Simulation summary

* Ba$_{8}$Pt$_{3}$Cu (R-3m, #166): optB86b-vdW net magnetization 0.00 μB per atom
* Lu$_{2}$ZrS$_{5}$ (Pnma, #62): r2SCAN+rVV10 net magnetization 0.00 μB per atom
* Cu2GaAlSe4 (I-42m): r2SCAN net magnetization 0.00 μB per atom
* MgGa$_{2}$Te$_{2}$Se$_{2}$ (R-3m, #166): r2SCAN+rVV10 net magnetization 0.00 μB per atom
* BeCo2O4 (Fd-3m): r2SCAN+U+rVV10 net magnetization 0.00 μB per atom
* TlLuO$_{2}$ (R-3m, #166): r2SCAN net magnetization 0.00 μB per atom
* Tl$_{4}$TiSnO$_{6}$ (P2$_{1}$/m, #11): r2SCAN+U net magnetization 0.00 μB per atom
* Pt2Ga2O7 (C2/m): r2SCAN net magnetization 0.00 μB per atom
* (C$_{2}$H$_{6}$)(CH$_{4}$)(HCl)$_{2}$(PBrF$_{2}$) (P-1, #2): r2SCAN+rVV10 net magnetization 0.00 μB per atom
* MgAs2 (Pna21): r2SCAN+rVV10 net magnetization 0.00 μB per atom
* Ca$_{2}$AgBiTe$_{4}$ (Cmmm, #65): r2SCAN+rVV10 net magnetization 0.00 μB per atom
* ZnIn2SiAs4 (I-4): HSE06 net magnetization 0.00 μB per atom
* BeGaBO$_{4}$ (I2$_{1}$2$_{1}$2$_{1}$, #24): r2SCAN net magnetization 0.00 μB per atom
* Fe$_{8}$Sn (R-3, #148): r2SCAN net magnetization 2.32 μB per atom
* Ca2Te2O7 (Fd-3m): r2SCAN net magnetization 0.00 μB per atom
* CuMn$_{2}$P$_{2}$N$_{5}$ (Cmc2$_{1}$, #36): r2SCAN+U net magnetization 0.00 μB per atom